Calculated properties

We ran MS-B86bl on CaPbCdO2Cl2 (No. 8) and found that its formation energy from the elements is -1.57 eV atom⁻¹. We ran vdW-DF-C09 on BaAgAl3 (No. 107) (remark: doubtful: it includes the strain energy of another functional's geometry) and found that its formation energy from the elements is -0.32 eV atom⁻¹. When Na2AgAuS2 (No. 187) is calculated with DFT (r2SCAN), the formation energy from the elements is -0.67 eV atom⁻¹. We ran r²SCAN+rVV10 on Ba2CoAl (No. 160) and found that its formation energy from the elements is 0.12 eV atom⁻¹. When SiTe2 (No. 72) is calculated with DFT (LDA), the formation energy from the elements is 0.03 eV atom⁻¹. We ran PET-OMAD-S (machine-learned potential) on CaMgZn2Bi2N6 (No. 1) and found that its formation energy from the elements is 0.04 eV atom⁻¹. We ran DFT-PBEsol on CrFe4Cu (No. 216) (remark: doubtful) and found that its formation energy from the elements is 0.18 eV atom⁻¹. When In7As2Sb5 (No. 160) is calculated with PET-MAD-S 1.6 (machine-learned potential), the formation energy from the elements is -0.26 eV atom⁻¹. We ran DFT-PBEsol on AgAuCuZn (No. 47) and found that its formation energy from the elements is -0.10 eV atom⁻¹. We ran hybrid DFT (HSE06) on WV (No. 221) and found that its formation energy from the elements is -0.10 eV atom⁻¹. We ran AM05 on Mg3BeN2O (No. 123) (remark: doubtful: it includes the strain energy of another functional's geometry) and found that its formation energy from the elements is -1.25 eV atom⁻¹. We ran SCAN on CoB2O4 (No. 15) (remark: not the ground state; doubtful: it includes the strain energy of another functional's geometry) and found that its formation energy from the elements is -2.21 eV atom⁻¹.